First-principles data

Q: What does r2SCAN ΔSCF on r2SCAN+rVV10 geometries give for a Cl atom (in AlCl2; bonded to Al, and to Ni of the surface) of reacted AlMeCl2 (split into AlCl2 (on Ni and Si) and CH3 (on Si)) on clean NiSi(010) surface (indexed in Pnma with b as the shortest axis) (adsorbed at an areal density of 0.89/nm²) (remark: its lab check passed, but had no case like this; the thin slab distorts; the surface is metastable, as it has a lower form; other products may be lower)?
A: The core-level Cl 2p3/2 binding energy (from the Fermi level, calibrated to one measured line) is 198.54 eV.